According to DFT-r2SCAN, Br incorporated on the Se sublattice (BrSe) in rhombohedral Y8CuTe4Se3 (R-3m) (1 in every 6 substituted) has a length of lattice vector a of 8.422 Å, a cell length c of 21.04 Å, an average of the 6 shortest interatomic distances from the doping site of 3.029 Å and a ΔV_atom/V_atom of 0.531 %.
At the SOGGA level, a (100) slab of tetragonal ZrPd3 (I4/mmm) (5.9 Å thick film) shows a density of states within about 0.2 eV of the Fermi energy of 0.733 states/eV per atom.